tetragonal CaRh2Ge2 (space group No. 139), neutral vacancy on the Ca sublattice, 25-atom cell; HISS; density of states within about 0.4 eV of the Fermi level: 0.248 states/eV per atom
monoclinic Sn2Ge7C3 (space group No. 8), B substitutional on C (site 2 of 3), 1 in 9; HSE03; density of states within about 0.4 eV of the Fermi level: 0.069 states/eV per atom
hexagonal Ta5Si3N (space group No. 193); hybrid DFT (HSE06); density of states within about 0.4 eV of the Fermi level: 0.275 states/eV per atom
1T-palladium ditelluride, Ga substitutional on Pd, 1 in 9; hybrid DFT (HSE06); density of states within about 0.4 eV of the Fermi level: 0.362 states/eV per atom
tetragonal Rh2PdAl3 (space group No. 123); DFT (r2SCAN); density of states within about 0.4 eV of the Fermi level: 0.305 states/eV per atom
orthorhombic Ti3Pd5 (space group No. 72), neutral vacancy on the Ti sublattice (next to 10 Pd and 2 Ti), 32-atom cell; DFT-PBEsol (remark: doubtful: it relaxed to a cell whose proportions differ from the given one's by over 8%); density of states within about 0.4 eV of the Fermi level: 0.792 states/eV per atom
monoclinic Ru16SiGe (space group No. 12); SOGGA; density of states within about 0.4 eV of the Fermi level: 0.943 states/eV per atom
D022 tantalum trialuminide, Ru substitutional on Al (site 1 of 2), 1 in 27; r2SCAN-L; density of states within about 0.4 eV of the Fermi level: 0.324 states/eV per atom
orthorhombic FePdNi2B2 (space group No. 42); DFT (LDA); density of states within about 0.4 eV of the Fermi level: 0.784 states/eV per atom; spin polarisation near the Fermi level: -30.37 %; largest spin moment on one atom: 1.937 μB
tetragonal Ba4Rh2Ag (space group No. 122), In substitutional on Ag, 1 in 4; r2SCAN+SOC; density of states within about 0.4 eV of the Fermi level: 0.487 states/eV per atom
SrSi6 (space group Cmcm), Al substituting for Si (site 2 of 3), 1 in 36; DFT (r2SCAN); density of states within about 0.4 eV of the Fermi level: 0.258 states/eV per atom
trigonal LaPdTl (space group No. 157); r2SCAN-L; density of states within about 0.4 eV of the Fermi level: 0.652 states/eV per atom
hexagonal ZrTi2N3 (space group No. 190); DFT-PBEsol; density of states within about 0.4 eV of the Fermi level: 0.647 states/eV per atom; spin polarisation near the Fermi level: -2.98 %; largest spin moment on one atom: 0.325 μB; energy of mixing from TiN and ZrN in the P-62m structure: 44.38 meV/atom
orthorhombic molybdenum diphosphide (space group No. 36); DFT-PBEsol; density of states within about 0.4 eV of the Fermi level: 0.179 states/eV per atom
hexagonal pentatitanium trisilicide, Cd substitutional on Si, 1 in 12; DFT (r2SCAN); density of states within about 0.4 eV of the Fermi level: 0.665 states/eV per atom
hexagonal tungsten monocarbide (space group No. 187), Pb substitutional on W, 1 in 18; DFT (r2SCAN); density of states within about 0.4 eV of the Fermi level: 0.185 states/eV per atom
D019 MoIr3; WC; density of states within about 0.4 eV of the Fermi level: 0.627 states/eV per atom
monoclinic CaZnF5 (space group No. 15), Al substitutional on Zn, 1 in 4; N12; density of states within about 0.4 eV of the Fermi level: 0.910 states/eV per atom
monoclinic Pb3Sn2HgTe6 (space group No. 6), Bi substitutional on Pb (site 2 of 3), 1 in 6; DFT-PBEsol; density of states within about 0.4 eV of the Fermi level: 0.249 states/eV per atom
cubic Ti2Ni (space group No. 227), Ag substitutional on Ti (6-fold site), 1 in 16; rMS-RPBEl; density of states within about 0.4 eV of the Fermi level: 1.282 states/eV per atom
orthorhombic Ca2LaAlN (space group No. 65); DFT (r2SCAN); density of states within about 0.4 eV of the Fermi level: 0.743 states/eV per atom
MoPd6Zn (space group P4/mmm); r2SCAN+SOC; density of states within about 0.4 eV of the Fermi level: 0.572 states/eV per atom
HfZrW2C4 (space group C2/m), neutral Zr-on-W antisite, 32-atom cell; optB88-vdW; density of states within about 0.4 eV of the Fermi level: 0.302 states/eV per atom
cubic TiVFeCo (space group No. 216), Nb substitutional on Ti, 1 in 8; DFT (r2SCAN) (remark: doubtful); density of states within about 0.4 eV of the Fermi level: 0.773 states/eV per atom; spin polarisation near the Fermi level: 55.48 %; net spin moment of the cell: 15.41 μB; largest spin moment on one atom: 1.713 μB
monoclinic Zn7Al (space group No. 12), neutral vacancy on the Zn sublattice (next to 4 Al and 8 Zn), 32-atom cell; WC; density of states within about 0.4 eV of the Fermi level: 0.327 states/eV per atom
tetragonal Ru8GeSi7 (space group No. 123), Sb substitutional on Si (site 5 of 5), 7.14% Sb; optB88-vdW; density of states within about 0.4 eV of the Fermi level: 0.228 states/eV per atom
tetragonal MgYSc2O (space group No. 123); vdW-DF2; density of states within about 0.4 eV of the Fermi level: 0.802 states/eV per atom
tetragonal Nb4Mo3Cr (space group No. 123), Zr substitutional on Nb (8-fold site), 1 in 16; revTPSS; density of states within about 0.4 eV of the Fermi level: 0.859 states/eV per atom
rhombohedral V3Cr4 (space group No. 148), Sn substitutional on vanadium, 1 in 12; DFT (r2SCAN); density of states within about 0.4 eV of the Fermi level: 0.886 states/eV per atom
tetragonal Au3Cu2Ge (space group No. 123); AM05; density of states within about 0.4 eV of the Fermi level: 0.327 states/eV per atom
tetragonal MgV2Ga4 (space group No. 139), neutral vacancy on the Ga sublattice, 28-atom cell; SOGGA11; density of states within about 0.4 eV of the Fermi level: 0.624 states/eV per atom
hexagonal Ti5NiSb3 (space group No. 193), Hf substitutional on Ti (8-fold site), 1 in 20; r2SCAN+SOC; density of states within about 0.4 eV of the Fermi level: 0.720 states/eV per atom